Mo$_2$VTi$_2$ (#166)
functional: r²SCAN
remark: the magnetic order is undecided
magnetic moment: 0.13 μ_B/atom

Ag16Be7MnGe8S32 (I-4)
functional: r2SCANh
remark: the magnetic order is undecided
magnetic moment: 0.08 μ_B/atom

Ta$_4$SrRaN$_8$ (#162)
functional: r²SCAN
magnetic moment: 0.00 μ_B/atom

Pt$_3$CaAs (#129)
functional: r²SCAN
magnetic moment: 0.00 μ_B/atom

CoCu$_4$Li$_3$O$_8$ (#12)
functional: r²SCAN
remark: the magnetic order is undecided
magnetic moment: 0.10 μ_B/atom

TeSe$_3$O (#1)
functional: r2SCAN+rVV10
magnetic moment: 0.00 μ_B/atom

Ir$_2$Fe (#71)
functional: r²SCAN
magnetic moment: 0.87 μ_B/atom

CaZnSn (P63mc)
functional: r²SCAN
magnetic moment: 0.00 μ_B/atom

Zr2Mn3Ni (P63/mmc)
functional: r²SCAN
magnetic moment: 1.30 μ_B/atom

Bi$_2$TeS$_2$ (#160)
functional: r2SCAN+D4
magnetic moment: 0.00 μ_B/atom

Y7AlCr8Te8O48 (P-1)
functional: r2SCAN+U
magnetic moment: 0.00 μ_B/atom

N-melilite (Y$_2$Si$_3$O$_3$N$_4$)
functional: GGA-PBEsol
magnetic moment: 0.00 μ_B/atom

MoGa$_7$Cu$_8$O$_{16}$ (#1)
functional: r²SCAN
remark: the magnetic order is undecided
magnetic moment: 0.07 μ_B/atom

NiThSi$_2$ (#63)
functional: r²SCAN
magnetic moment: 0.00 μ_B/atom

Fe7InN2 (Fm-3m)
functional: r²SCAN
magnetic moment: 1.76 μ_B/atom

PtCuBiS$_3$ (#19)
functional: r2SCAN+rVV10
magnetic moment: 0.00 μ_B/atom

Sn$_{16}$Be$_{15}$IrAs$_{32}$ (#1)
functional: r²SCAN
magnetic moment: 0.00 μ_B/atom

HfTe$_3$ (hafnium tritelluride) (#11)
functional: r2SCAN+D4
magnetic moment: 0.00 μ_B/atom

La$_2$CuSe$_4$O$_{12}$ (#14)
functional: r²SCAN
magnetic moment: 0.00 μ_B/atom

matlockite-type bismuth oxide iodide
functional: HSE06+D3
magnetic moment: 0.00 μ_B/atom

Cu2Al2Te3Se (C2)
functional: r2SCAN+rVV10
magnetic moment: 0.00 μ_B/atom

SnZnMgO$_4$ (#74)
functional: HSE
magnetic moment: 0.00 μ_B/atom

Pb$_{31}$SbSe$_{32}$ (#160)
functional: r2SCAN+rVV10
magnetic moment: 0.00 μ_B/atom

Fe$_2$Nb$_4$N (#227)
functional: r²SCAN
magnetic moment: 0.69 μ_B/atom